r2SCAN gives the recoil ejection of Mg from the surface of initially clean MgO(100) in which O is replaced by 2 Cl, 0.7 per square nanometre (kick along the outward normal to Mg, 4 Mg-O and 1 Mg-Cl bonds to the surface, 2.45 Å below the highest atom, 1.41 nm² cell at 0 K) a mean length of its Mg-O bonds to the surface before the kick of 2.06 Å, a Mg–Cl distance (bond to the surface, before recoil) of 2.55 Å, a pre-kick Bader charge of the kicked Mg of 1.67 e, a pre-recoil average Bader net charge of the chlorine atoms bonded to it of -0.89 e and a pre-recoil average Bader net charge of the oxygen atoms bonded to it of -1.67 e.
HISS predicts that the oxygen-vacancy–hydrogen complex near the interface of o-HfO2(100) grown on a-SiO2 (depth into orthorhombic HfO2 from interface 1: 0.3 Å) (remark: one site in one model; the passivant doesn't stay bonded at the defect; its depth differs with its charge; the same calculation in HSE06 missed its lab check) has a trap energy above the o-HfO2 valence band maximum, +3/+1 transition of 4.04 eV.
r2SCAN+rVV10 gives B1 CaO with 8 substitutional Be on the Ca sublattice per 16-formula-unit supercell (single stress-free SQS cell, P1) (remark: not checked against measurements; the rock-salt cell is probably only metastable; the rock-salt cell is partly reconstructed) an O contribution to the valence band maximum of 0.94, a Ca contribution to the valence band maximum of 0.06, a normalized projection of the CBM onto Ca atoms of 0.60, a normalized projection of the CBM onto O atoms of 0.32 and a normalized projection of the CBM onto Be atoms of 0.08.
r2SCAN-D4/SMD//B3LYP-D4 gives H3O⁺-assisted cleavage of the Si–O bond by H3PO4 in water for the Si(OSiH3)3-OH cluster model of SiO2 (explicit solvation by 3 extra waters, 1 molar etchant in preassociated form, associative channel) (remark: this method missed its lab check; the change with temperature is unreliable) a log₁₀(k_TST/s⁻¹) per bond (80 °C, [preassociated etchant] = 1 M) of 1.0 and a log₁₀(k_TST/s⁻¹) per bond (160 °C, [preassociated etchant] = 1 M) of 1.1.
r2SCAN with a full core hole predicts that an O atom (neighbours In at 2.11 Å (which has 6 O), In at 2.14 Å (6 O), In at 2.18 Å (6 O), In at 2.43 Å (7 O), Zn at 2.49 Å (5 O)) in a-In–Ga–Zn–O with cation ratio In:Ga:Zn = 3:1:2 (undefected host, quenched structure no. 6, broadening width 1 eV, energies corrected to reproduce the experimental peak in ZnO) (remark: such values missed their lab check; a learned potential made the glass) has an O K-edge absorption onset at a cross section of 0.25 Mb of 531.78 eV, an absorption-weighted mean photon energy ⟨E⟩ at the O K edge from 528 to 548 eV of 538.43 eV, an energy of the 1st of 3 peaks in the oxygen K-edge X-ray absorption spectrum of 533.2 eV, a hν at the 2nd of 3 O K-edge absorption maxima of 538.8 eV and an E_peak (O K-edge absorption, peak 3 of 3) of 543.5 eV.
ωB97M-V/C-PCM//B3LYP-D4 predicts that Si-H bond oxidation by aqueous peracetic acid (Si cluster model SiH(SiH3)F-H) (3 extra explicit H2O, [etchant] = 1 M, multistep oxidation pathway) (remark: this method missed its lab check) has an activation free energy at 25 °C (largest rise from the reactants or any earlier minimum) of 95.1 kJ mol⁻¹ and a log10 of the per-bond transition state theory rate in s⁻¹ at 25 °C in 1 M etchant of -3.9.
LAK with a full core hole on r2SCAN geometries predicts that an O atom (neighbours Ga at 1.81 Å (which has 4 O), Zn at 1.85 Å (4 O), Zn at 1.91 Å (4 O)) in amorphous oxide of Ga and Zn in the atomic ratio 1:1 (undefected host, quenched structure no. 8, broadening width 1 eV, energies corrected to reproduce the experimental peak in ZnO) (remark: not checked against measurements; a learned potential made the glass) has a X-ray absorption cross-section σ at O K-edge peak 1 of 3 of 1.10 Mb, an absolute height of the 2nd of 3 peaks in the oxygen K-edge absorption spectrum of 0.56 Mb and a photoabsorption cross-section σ at the 3rd of 3 O K-edge peaks of 0.48 Mb.
HISS gives Sr on Ga's site in β-Ga2O3 (C2/m) (on the Ga site with 6 O neighbours at a mean 2.00 Å, net spin 1 μB at charge +2 and 2 μB at charge +1) (remark: the same atoms are lower as another defect; the spin is unsure; may be a broken-symmetry spin state; such values missed their lab check) a vertical emission energy for radiative electron capture at charge state +2 of 3.25 eV.
DD-PBE0 on HSE06 geometries predicts that a substitutional nitrogen impurity at the oxygen site neighboring a substitutional titanium impurity at the hafnium site in monoclinic HfO2 (defect charge 0, S = 1/2, O position (3 × Hf, d_avg = 2.08 Å), ~C1 point symmetry) (remark: this charge is never the stable one) has a total hafnium spin population of 0.00 electrons, a total nitrogen spin population of 0.84 electrons, a total oxygen spin population of 0.18 electrons and a total titanium spin population of -0.03 electrons.
HISS gives Se on O's site in bixbyite In2O3 (Ia-3) (net spin 1 μB at charge +3 and 0 μB at charge +2, in a metastable form at charge +3) (remark: it has rearranged away from the named sites; one charge is never the lowest (negative U); the host also self-traps holes; such values missed their lab check) a vertical photoionisation energy for hole release from charge state +3 of 1.31 eV.
r2SCAN gives a substitutional molybdenum atom in diamond cubic Si (charge state -1, 1 unpaired electron) a Mo–Si distance to the 4 nearest Si neighbors of 2.41 Å.
PBEsol ΔSCF on r2SCAN+rVV10 geometries predicts that a C atom (in C9H17N2Zr; bonded to H, 2 C and Zr; one of 5 alike) of the adsorbed product of the step N-H* + ZrCp(NMe2)3 → N-Zr(C5H5)(NMe2)2* + HNMe2 on AlN(10-10) with coadsorbed NH2 and H, one on each first-layer Al and N atom, respectively (surface coverage 1.08 nm⁻²) (remark: its lab check passed, but had no case like this; the product may have lower forms) has a C 1s BE (vs. E_vac of the adsorbate-free surface, one-point calibration to experiment) of 288.49 eV.
rev-vdW-DF2 predicts that an ordered monolayer of the phosphonic acid C18H39O3P (R-PO(OH)2 → RPO3H* + ½ H2, R = octadecyl) on bare CoSi2(111), ending in a Si-Co-Si trilayer (3.28 molecules/nm², 2 per cell) (remark: this kind of calculation missed its lab check; such changes were mostly too negative) has a work function change upon coating of -1.20 eV.
r2SCAN+rVV10 predicts that Hf0.75Zr0.25O2:Ti (6.25 cat%) in the monoclinic P21/c phase (0 GPa, Hf23Zr7Ti2O64 quasirandom supercell, single configuration) has a lattice parameter β of the monoclinic cell of 99.3 deg and a volume/cation of 34.12 Å^3.
RPBE on r2SCAN geometries gives Sc in solid solution in ZrC (Fm-3m, cubic) (rich limits from the elemental reference phases or the onset of spontaneous vacancy formation, neglecting secondary compound phases) (remark: the same calculation in r2SCAN missed its lab check; this route is in doubt) an equilibrium activation energy Q for diffusion via Zr vacancies in the Zr-rich limit, measured from its lowest-energy site of 10.97 eV and an equilibrium activation energy Q for diffusion via Zr vacancies in the C-rich limit, measured from its lowest-energy site of 10.10 eV.
HISS + one-dimensional multiphonon theory with HSE06 coupling predicts that a substitutional lithium impurity at the gallium site neighboring a substitutional zinc impurity at the gallium site in wurtzite GaN (P63mc, hexagonal) (μ_tot(q = -1) = 2 μB, μ_tot(q = -2) = 1 μB) (remark: the pair isn't bound at some charges; from an extrapolated curve; near or past the s-wave limit, so it only shows fast capture; such values missed their lab check badly, and real capture can be far faster) has a direct MPE hole capture cross section at 300 K (initial charge -2) of 4.9e-14 cm².
rev-vdW-DF2 predicts that the band of the symmetric N-H stretch of hydrogen-bonded NH2 bonded to Hf and Si (one mode per cell) at the reacting site after the step N-H* + HfCl4 → N-HfCl3* + HCl on β-phase Si3N4 (0001) surface with areal densities of 6.0 NH2/nm² and 6.0 NH/nm² (slab model with a cell area of 1.5 nm²) (remark: not checked against measurements; the product may have lower forms) has an infrared band strength per cell for out-of-plane polarisation of 9.8 km/mol.
r2SCAN+rVV10//rev-vdW-DF2 gives the reaction Rh(MeCp)* → Rh(cyclo[C(CH2)CHCHCHCH])* + H* on Rh(100) (remark: this method puts whole depositions too far uphill; a ligand is bound by another atom than usual; an adsorbate's ring lies on the surface, and has nearly left its metal) a ΔE_r (each adsorbed species calculated separately) of -0.50 eV.
DD-PBE0 on HSE06 geometries gives a substitutional gallium impurity at the silicon site neighboring a substitutional vanadium impurity at the silicon site in 4H-SiC (P63mc, hexagonal) (4H polytype, charge -1, spin 1/2, on the hexagonal site of Si and the quasi-cubic site of Si, about Cs symmetry, nucleus: Si with 4 C at 1.84 to 1.90 Å, 3.12 Å from the atom with the most spin, mean of 2 alike) (remark: the isotropic part lacks core polarization) a ²⁹Si isotropic hyperfine coupling constant of -28.5 MHz and a b(²⁹Si) (A∥ = a + 2b) of -1.63 MHz.
LDA gives wurtzite ZnO with Ga on 12.5% of the cation sites and compensating vacancies on 6.25% of the cation sites (stress-free, one quasi-random Zn39Ga6O48 cell, lowest unconstrained path found for polarization reversal in 48 formula units) (remark: not checked against measurements) an energy barrier for polarization reversal of 52.5 meV per formula unit.
r2SCAN predicts that a self-supporting film (orientation (001), thickness 2.83 nm) of Os2Al3 (I4/mmm, tetragonal) (20-atomic-layer slab, both surfaces Al-terminated, unrelaxed spacing of 1.26 Å to the subsurface Os layer, T = 300 K, transport along [110]) (remark: not checked against measurements) has a width-normalised Sharvin conductance G_Sh/W of 19.2 G₀/nm, a G_ballistic/A of 0.526 ×10¹⁵ S/m², a Sharvin conductance per unit area relative to the bulk value of 0.943 and a relative conductivity σ/σ_bulk (constant-τ approximation, same τ for both) of 1.01.
HSE06 on r2SCAN geometries gives an O atom (bonded to 3 In and 1 Ga; to 2 In and 1 Ga without the defect; 3.33 Å from the defect) at an O vacancy (charge 0; the missing O was bonded to 3 In and 1 Zn; nearest metals In at 1.7 Å, Zn at 1.8 Å, In at 2.1 Å, In at 2.6 Å and Zn at 3.5 Å) in a-In–Ga–Zn–O with cation ratio In:Ga:Zn = 2:1:2 (remark: such values missed their lab check; a learned potential made the glass) a NQCC C_Q for ¹⁷O of -2.33 MHz.
HSE06 on r2SCAN geometries gives GeTe (R3m) (polar rhombohedral structure, in tension along [10-11], other stresses relaxed) (remark: the same calculation in r2SCAN missed its lab check; a rough estimate, from a coarse k-mesh; the functionals may not fail in the same way) an ideal tensile strength estimated at the r2SCAN peak strain of 1.92 GPa.
r2SCAN+rVV10 predicts that the etch step (*Ge)(*GeF)2GeF + HF(g) → (*GeF)2GeF2 + *GeH (HF breaking the Ge-Ge back bond) on (110) surface of germanium with every outermost atom terminated by a single fluorine atom (lateral cell size: 1.36 nm²) (remark: so low a frequency is only rough) has a lower-bound value of the transition structure's imaginary frequency of 64 cm-1.